[HSE] Sc2Zn3Si (No. 69), neutral Si vacancy, relative to the pure elements, supercell of 36 atoms (remark: doubtful: it includes the strain energy of another functional's geometry): defect formation energy = 2.2 eV